Formula & Symmetry & System & Theory & Remark & Result & experimental value \\
\hline
trigonal ordered Hf$_{0.5}$Ti$_{0.5}$Se$_{2}$ & No. 164 & vanadium-for-titanium substitution, 1 out of 4 & MACE-MPA-0 (machine-learned potential) & doubtful: it includes the strain energy of another functional's geometry & ΔE$_{sub}$ 1.38 eV & - \\
hexagonal Mg$_{14}$AgSb & No. 187 & neutral magnesium-site vacancy ($\mathrm{V_{Mg}}$) (next to 2 Ag and 10 Mg), 32 atoms per supercell, pure elements as reference & PET-MAD-S 1.6 (machine-learned potential) & - & energy of formation 0.76 eV & - \\
In4AlP3As2 & R3m & (11-20) surface, 6.2 Å film & HSE03 & - & computed smallest valence-to-conduction band gap at the same k-point 1.124 eV & - \\
tetragonal ordered SnZr$_{0.5}$Ti$_{0.5}$O$_{3}$ & No. 99 & - & DFT-PBE & - & max. Γ phonon freq. (computed cell) 783.4 cm^-1; reciprocal of the direction-averaged inverse hole effective mass 0.541 m0 & - \\
monoclinic ordered AlAs$_{0.2}$Sb$_{0.2}$P$_{0.6}$ & No. 6 & - & DFT-PBEsol & - & heat of formation -0.42 eV per atom & - \\
trigonal Co$_{5}$PdNi$_{4}$ & No. 156 & - & EAM (force field) & - & bulk elastic modulus 172 GPa & - \\
As2Se3 & C2/m & sheet, 1 layer & PBE+D3(BJ) & - & heat of formation -0.02 eV per atom & - \\
YCl & R-3m & sheet, 1 layer & r²SCAN+D3(BJ) & - & average nearest-neighbor distance 2.768 angstrom; thickness between the outermost atoms 6.332 angstrom; cell length a 3.727 angstrom & - \\
B1 lead monosulfide & - & - & DFT-PBE & - & computed E$_{g}$ 0.35 eV & band gap = 0.4 eV (298 K) \\
NiAl5 & P2/m & (001) surface, 19.4 Å film & DFT (LDA) & doubtful: the cells may differ in a second way, such as a distortion that only some of them made, so their differences needn't come from the stated change & average DOS within approximately ±0.2 eV of the Fermi level 0.390 states/eV per atom & - \\
hexagonal AgAl$_{4}$ & No. 187 & - & DFT-PBEsol & - & average DOS within approximately ±0.4 eV of the Fermi level 0.365 states/eV per atom & - \\
monoclinic ordered Zn$_{0.6}$Cd$_{0.4}$S$_{0.6}$Se$_{0.4}$ & No. 8 & - & revPBE+D3(BJ) & - & CBM effective mass 0.12 m0 & - \\
cubic ordered Si$_{0.125}$Ge$_{0.875}$ & No. 215 & - & DFT-PBEsol & - & transverse elastic wave velocity in the polycrystal 3.210 km/s; Debye temperature Θ$_{D}$ from the average sound velocity 374.9 K & - \\
tetragonal IrO$_{2}$ (iridium(IV) oxide) & No. 136 & (1 0 0)-oriented surface, 11.2 Å slab & DFT-PBE & - & average DOS within approximately ±0.2 eV of the Fermi level 0.802 states/eV per atom & - \\
trigonal HfO$_{2}$ (hafnium(IV) oxide) & No. 164 & two-dimensional crystal, 1 ML & PBE+D3(BJ) & - & average nearest-neighbor distance 2.101 angstrom; thickness between the outermost atoms 1.935 angstrom; cell length a 3.230 angstrom & - \\
cubic C (carbon) & No. 227 & (1 1 1)-oriented surface, 18.6 Å layer with hydrogen surface passivation & DFT-PBE & - & slab thickness between the outermost non-H nuclei 16.97 angstrom; minimum pair distance r$_{min}$ (H atoms omitted) 1.537 angstrom & - \\